At the r2SCAN level, PdCo2Nb2 (space group P4/mbm) shows a real part of the dielectric constant at a wavelength of 633 nm of 9.6 and an imaginary part of the dielectric constant at a wavelength of 633 nm of 28.